First-principles data

compound & theory & Cu-N bond length within the adsorbate [Å] \\
\hline
Cu(CH3NC(CH3)NCH2) adsorbed on Al/Cu-terminated η2-CuAl(001) (axes b < c < a) & rev-vdW-DF2 & 1.96 \\